Calculated properties

When HgCN2 (phase not stated) is measured, the formation enthalpy is 0.715 eV/atom (298 K). We ran r2SCAN+D4 on mercuric cyanamide in P2$_1$/c, monoclinic and found that its formation energy is 0.42 eV per atom. We ran PBE on RbAs in P2$_1$2$_1$2$_1$, orthorhombic and found that its formation energy is -0.43 eV per atom. We ran r2SCAN on CdLaSr in P4/mbm, tetragonal and found that its formation energy is -0.16 eV per atom. When CaSr$_2$F$_6$ in Immm, orthorhombic is calculated with r2SCAN0, the formation energy is -4.31 eV per atom. We ran HSE06 on Cs2AgFeF6 in Fm-3m and found that its formation energy is -2.52 eV per atom. Experimentally, SnO2 (tetragonal, P42/mnm) has a formation enthalpy of -1.9956 eV/atom (298 K). We ran HSE06 on SnO2 in Cm and found that its formation energy is -1.44 eV per atom. We ran HSE06+D3 on SrGeOTeS in P2$_1$2$_1$2$_1$, orthorhombic and found that its formation energy is -1.54 eV per atom. We ran r2SCAN on NiCeBN in P4/nmm, tetragonal and found that its formation energy is -1.11 eV per atom. We ran r2SCAN on AcNi$_2$SrO$_6$ in Fm$\bar{3}$m, cubic and found that its formation energy is -2.14 eV per atom. We ran r2SCAN+rVV10 on AlTlSBr$_2$ in Immm, orthorhombic and found that its formation energy is -1.10 eV per atom. We ran r2SCAN on Lu$_2$NbO$_6$H in Pc, monoclinic and found that its formation energy is -3.15 eV per atom. When HgNi$_4$Zr in F$\bar{4}$3m, cubic is calculated with r2SCAN, the formation energy is -0.32 eV per atom. We ran PBE on Hf$_2$Sr$_2$BaO$_7$ in I4/mmm, tetragonal and found that its formation energy is -3.21 eV per atom. When FeCoRhAl in F-43m is calculated with PBE, the formation energy is -0.45 eV per atom. When elpasolite dipotassium sodium aluminum hexafluoride is calculated with r2SCAN0, the formation energy is -3.55 eV per atom. We ran PBEsol on Nb$_3$O$_7$ in I$\bar{4}$m2, tetragonal and found that its formation energy is -2.66 eV per atom.